Computed values

Formula	Method	Remark	log10 of the rate constant of the forward reaction in s⁻¹ at 200 °C	log10 of the rate constant of the forward reaction in s⁻¹ at 300 °C	log10 of the rate constant of the forward reaction in s⁻¹ at 400 °C	Common logarithm of the rate constant of the back reaction in s⁻¹ per site, at 300 °C and unit coverages
dissociation step *RuO(C$_{6}$H$_{6}$) → *RuO + *C$_{6}$H$_{6}$ on the (10$\bar{1}$1) facet of Ru	harmonic transition-state theory on optB88-vdW//rev-vdW-DF2	the same calculation in rev-vdW-DF2 missed its lab check on barriers; close to its periodic image, so may depend on the cell's size	10.9	11.1	11.3	9.2